Calculated properties

Compound & Space group & Functional & Remark & Formation energy per atom [eV per atom] \\
\hline
F1 O2 Pb1 Sb1 & P2$_1$/m, #11 & LDA & doubtful: it includes the strain energy of another functional's geometry & -1.8 \\
Y-Pt-In compound Y$_2$PtIn & P4/mmm, #123 & r2SCAN & - & -1.0 \\
ordered Cd$_{0.2}$Hg$_{0.8}$Se & I-4, #82 & MACE-MPA-0 (machine-learned potential) & - & -0.3 \\
Hf-Pd-Ag-Al compound HfPdAgAl & F-43m, #216 & PBEsol & - & -0.5 \\